First-principles data

compound & space group & functional & result \\
\hline
orthorhombic PdPt2As & Cmcm & r2SCAN & As 4p orbital occupancy per atom 3.3; centre of gravity of the occupied As 4p states with respect to the Fermi energy -5.86 eV \\
monoclinic C14H14O2S2 & C2/c & r2SCAN+rVV10 & S 3p orbital occupancy per atom 4.0; S 3p-band center vs. VBM (occupied states) -2.75 eV \\